First-principles data

Crystal	Symmetry	System	Theory	Remark	Result
Ga2Al2SiO8	C2/m	-1.6% biaxial strain in the (001) plane	DFT (PBE)	-	mean electron mass 0.38 m_e
GaSb	I-4m2	-0.75% axial strain in the [110] direction	RPBE	-	volume 25.4 Å³/atom
PtVHfTe6	P3m1	under biaxial strain of -0.75% in the (0001) plane	PBE+D3(BJ)	-	density of states within about 0.2 eV of the Fermi level 0.504 states/eV per atom; spin polarisation near the Fermi level 51.19 %; largest spin moment on one atom 1.624 μB; energy relative to the unstrained cell 1.030 meV/atom; mean in-plane stress, positive in tension -0.815 GPa
ZnHgCdS3	P3m1	-	DFT (PBE)	-	elastic constant C13 37.69 GPa; elastic constant C33 104.7 GPa; elastic constant C44 17.40 GPa; Poisson's ratio (Hill average) 0.342; longitudinal speed of sound in a polycrystal 3.914 km/s; transverse speed of sound in a polycrystal 1.917 km/s
Nb2TiCN2	Imm2	-	DFT (PBE)	-	density of states within about 0.2 eV of the Fermi level 0.347 states/eV per atom
ordered Sn0.5Ge0.5	Fm-3m	-	PW91	without LO-TO splitting	top optical phonon 125 cm-1
Ti2BiLaO6	P4/mmm	at a pressure of 4 GPa	DFT (PBEsol)	-	lattice constant a 3.881 Å; lattice constant c 7.874 Å; density 7.554 g/cm³; mean distance to the nearest neighbour 2.101 Å; shortest distance from Ti to its first shell of neighbours 1.945 Å; longest distance from Ti to its first shell of neighbours 1.987 Å
GeBi2S2Te2	I-4m2	-	PET-MAD-S 1.6 (machine-learned potential)	-	energy of formation -0.10 eV/atom
Li2CuSb	Fm-3m	-	MACE-MPA-0 (machine-learned potential)	-	energy of formation -0.30 eV/atom
ordered AlP0.25As0.75	Pm	-	PET-OMAD-S (machine-learned potential)	-	shear modulus (Hill average) 36.51 GPa; Young's modulus (Hill average) 93.48 GPa; Poisson's ratio (Hill average) 0.280; Vickers hardness (empirical estimate) 5.514 GPa; longitudinal speed of sound in a polycrystal 5.936 km/s; transverse speed of sound in a polycrystal 3.281 km/s
CoZnO2	P3m1	-3% biaxial strain in the (0001) plane	DFT (PBEsol)	not the ground state	computed band gap 0.00 eV
ordered Ga0.75Al0.25P0.75As0.25	Cm	-	PET-OMat-S+D3(BJ) (machine-learned potential)	-	volume 20.8 Å³/atom
BiNbSe4	P-6m2	-1.2% biaxial strain in the (0001) plane	DFT (LDA)	-	density of states within about 0.2 eV of the Fermi level 0.840 states/eV per atom
AlGaO3	R-3	at a pressure of 4.5 GPa	DFT (PBEsol)	-	change in volume -1.859 %
SnTi2Ba3O9	P4/mmm	-	rigid-ion Morse (force field)	-	lowest optical phonon at the zone centre (negative if imaginary) 95.93 cm⁻¹
Na2Mg2CS	P4mm	-1.5% biaxial strain in the (001) plane	DFT (r2SCAN)	-	computed smallest direct gap 1.395 eV
MnCdTe2	Cm	shear strain of +1.5% between the [100] and [010] directions	DFT (PBEsol)	-	net moment 0.00 μB/atom
ordered In0.5Ga0.5Se	-	2D slab	HSE06@PBE	-	computed band gap 2.44 eV
ZrWN2	P-6m2	+2% uniaxial strain along [0001]	DFT (PBE)	-	lattice constant a 2.958 Å; lattice constant c 5.899 Å; density 11.26 g/cm³; mean distance to the nearest neighbour 2.202 Å; shortest distance from W to its first shell of neighbours 2.144 Å; longest distance from W to its first shell of neighbours 2.144 Å
AlGa2LuS6	R3	under biaxial strain of +4.5% in the (0001) plane	DFT (PBEsol)	-	computed smallest direct gap 0.896 eV
Zn2NBr	Pnma	+2.4% biaxial strain in the (100) plane	MACE-MPA-0+D3(BJ) (machine-learned potential)	-	energy relative to the unstrained cell 5.488 meV/atom; mean in-plane stress, positive in tension 1.982 GPa
GaAuMg	P-62m	-	MS2	-	density of states within about 0.2 eV of the Fermi level 0.284 states/eV per atom
ordered Ta0.5Nb0.5S1.5Se0.5	P3m1	-	r²SCAN+D3(BJ)	-	volume 20.2 Å³/atom
ordered Na0.5Li0.5AgIn2S4	C2	under biaxial strain of +3% in the (001) plane	HSE06@PBE	-	computed band gap 2.07 eV
PtCuAl	P3m1	-	MACE-MPA-0 (machine-learned potential)	-	lowest optical phonon at the zone centre (negative if imaginary) 85.65 cm⁻¹
CuMgO2	P-6m2	-	PET-OMat-S (machine-learned potential)	without LO-TO splitting	top optical phonon 546 cm-1
Al4Ni2W3	C222	-	DFT (PBEsol)	-	longest distance from W to its first shell of neighbours 3.111 Å
Sc2ZnS4	-	2D slab	PW91	doubtful	work function 6.67 eV
TaWS2Se2	P3m1	at 4 GPa	DFT (LDA)	-	computed band gap 0.00 eV
AgCo	P63/mmc	-	PET-OMat-S (machine-learned potential)	-	lowest optical phonon at the zone centre (negative if imaginary) 52.62 cm⁻¹
HfMoCN	I-4m2	-	DFT (r2SCAN)	-	volume 11.2 Å³/atom
CdGePCl	P3m1	-	DFT (r2SCAN)	-	density of states within about 0.2 eV of the Fermi level 0.229 states/eV per atom